Q: What does SG4 give for CuMoV₂ [Fm-3m, cubic] (remark: doubtful)?
A: The ⟨v_F⟩ is 2.294 10⁵ m/s.

Task: estimate the DFT-r2SCAN result for LaZrSi [P4/nmm].
Answer: cell volume per atom 25.1 Å^3/atom